formula & space group & case & method & result \\
\hline
ordered Hf₀.₂₅Ti₀.₇₅Si & Pm & - & DFT-LDA & a-axis length 6.514 Å; cell length b 3.631 Å; cell length c 10.00 Å; density ρ 6.100 g/cm^3; average nearest-neighbor distance 2.474 Å; cell angle beta (conventional cell) 90.06 degrees \\
ordered Zr₀.₅Ti₀.₅Se₂ & P2/m & - & PBE+D3(BJ) & a-axis length 5.924 Å; cell length b 3.613 Å; cell length c 6.265 Å; density ρ 5.634 g/cm^3; average nearest-neighbor distance 2.586 Å; cell angle beta (conventional cell) 90.09 degrees \\
CdPbS₃Sn & I4mm & - & DFT (PBEsol) & a-axis length 4.068 Å; cell length c 16.95 Å; density ρ 6.328 g/cm^3; average nearest-neighbor distance 2.650 Å \\
ordered Zr₀.₅Ti₀.₅N & R3̄m & +0.8% biaxial strain in the (0001) plane & DFT (PBE) & a-axis length 3.162 Å; cell length c 30.46 Å; density ρ 6.314 g/cm^3; average nearest-neighbor distance 2.211 Å; shortest Zr nearest-neighbour distance 2.269 Å; first-shell Zr bond distance (max.) 2.275 Å \\
GeMgSb₂ & Pna2₁ & +0.5% biaxial strain in the (001) plane & DFT (PBEsol) & a-axis length 7.643 Å; cell length b 9.057 Å; cell length c 7.263 Å; density ρ 4.498 g/cm^3; average nearest-neighbor distance 2.681 Å; shortest Ge nearest-neighbour distance 2.635 Å \\
ordered Si₀.₅Ge₀.₅ & Ama2 & -2% uniaxial strain along [010] & DFT (PBEsol) & a-axis length 3.955 Å; cell length b 10.88 Å; cell length c 7.907 Å; density ρ 3.932 g/cm^3; average nearest-neighbor distance 2.375 Å; shortest Si nearest-neighbour distance 2.360 Å \\
O₆TeW & P4mm & - & DFT (PBEsol) & a-axis length 5.329 Å; cell length c 3.815 Å; density ρ 6.244 g/cm^3; average nearest-neighbor distance 1.859 Å \\
O₆Pb₂SnTi & P4mm & +1% biaxial strain in the (001) plane & DFT (PBEsol) & a-axis length 5.670 Å; cell length c 4.126 Å; density ρ 8.472 g/cm^3; average nearest-neighbor distance 2.052 Å; shortest Ti nearest-neighbour distance 1.754 Å; first-shell Ti bond distance (max.) 1.979 Å \\